DFT results

When YTlSeTe (P-6m2, hexagonal) is calculated with DFT-HSE06, the elastic stiffness c33 is 64.95 GPa, the elastic stiffness c44 is 20.46 GPa, the νH is 0.262, the polycrystalline longitudinal elastic wave velocity vl is 3.133 km/s, the shear sound speed (polycrystalline) is 1.779 km/s and the Debye temperature from elastic constants is 185.7 K.

When Nb5W4Co (P4/mmm, tetragonal) is calculated with DFT-r2SCAN (remark: not the ground state; doubtful), the elastic stiffness c33 is 371.3 GPa, the elastic stiffness c44 is 47.31 GPa, the νH is 0.365, the polycrystalline longitudinal elastic wave velocity vl is 5.060 km/s, the shear sound speed (polycrystalline) is 2.331 km/s and the Debye temperature from elastic constants is 308.1 K.

We ran DFT-r2SCAN on Y6Cu2ZnAg3 (I4mm, tetragonal) and found that its elastic stiffness c33 is 104.7 GPa, its elastic stiffness c44 is 34.35 GPa, its νH is 0.315, its polycrystalline longitudinal elastic wave velocity vl is 4.172 km/s, its shear sound speed (polycrystalline) is 2.170 km/s and its Debye temperature from elastic constants is 255.7 K.

We ran DFT-r2SCAN on BaBiAsO6 (P312, trigonal) and found that its elastic stiffness c33 is 111.7 GPa, its elastic stiffness c44 is 34.76 GPa, its νH is 0.315, its polycrystalline longitudinal elastic wave velocity vl is 4.916 km/s, its shear sound speed (polycrystalline) is 2.555 km/s and its Debye temperature from elastic constants is 341.2 K.

We ran DFT-r2SCAN on CuAl3As2Te2 (P-4m2, tetragonal) and found that its elastic stiffness c33 is 96.08 GPa, its elastic stiffness c44 is 41.28 GPa, its νH is 0.282, its polycrystalline longitudinal elastic wave velocity vl is 4.934 km/s, its shear sound speed (polycrystalline) is 2.718 km/s and its Debye temperature from elastic constants is 308.3 K.

We ran DFT-r2SCAN on Co2AlGa2 (P-3m1, trigonal) (with the lattice vectors of Co2AlSi2) and found that its elastic stiffness c33 is 573.0 GPa, its elastic stiffness c44 is 75.30 GPa, its νH is 0.314, its polycrystalline longitudinal elastic wave velocity vl is 6.889 km/s, its shear sound speed (polycrystalline) is 3.586 km/s and its Debye temperature from elastic constants is 521.3 K.

We ran DFT-PBEsol on ordered Hg0.6Zn0.4S (I-4m2, tetragonal) and found that its elastic stiffness c33 is 86.63 GPa, its elastic stiffness c44 is 30.46 GPa, its 50th-percentile optical transition energy is 4.081 eV, its νH is 0.356, its polycrystalline longitudinal elastic wave velocity vl is 3.839 km/s and its shear sound speed (polycrystalline) is 1.814 km/s.

When TaSiP (P4/nmm, tetragonal) is calculated with DFT-r2SCAN, the elastic stiffness c33 is 439.7 GPa, the elastic stiffness c44 is 90.53 GPa, the νH is 0.235, the polycrystalline longitudinal elastic wave velocity vl is 6.260 km/s, the shear sound speed (polycrystalline) is 3.684 km/s and the Debye temperature from elastic constants is 491.8 K.

When CoPtNi2Si4 (I4mm) is calculated with DFT-r2SCAN, the elastic stiffness c33 is 229.7 GPa, the elastic stiffness c44 is 59.02 GPa, the νH is 0.328, the polycrystalline longitudinal elastic wave velocity vl is 5.607 km/s, the shear sound speed (polycrystalline) is 2.840 km/s and the Debye temperature from elastic constants is 414.1 K.

When Sc5Ag4Al (P4/mmm) is calculated with DFT-PBEsol, the elastic stiffness c33 is 113.6 GPa, the elastic stiffness c44 is 56.90 GPa, the νH is 0.328, the polycrystalline longitudinal elastic wave velocity vl is 4.813 km/s, the shear sound speed (polycrystalline) is 2.437 km/s and the Debye temperature from elastic constants is 303.4 K.

We ran DFT-r2SCAN on PtTl2F6 (P-3m1, trigonal) and found that its elastic stiffness c33 is 42.86 GPa, its elastic stiffness c44 is 12.57 GPa, its νH is 0.345, its polycrystalline longitudinal elastic wave velocity vl is 2.505 km/s, its shear sound speed (polycrystalline) is 1.218 km/s and its Debye temperature from elastic constants is 161.2 K.

We ran rVV10 on ordered Zr0.25Ti0.75Se2 (R-3m, rhombohedral) and found that its elastic stiffness c33 is 40.17 GPa, its elastic stiffness c44 is 2.92 GPa and its νH is 0.325.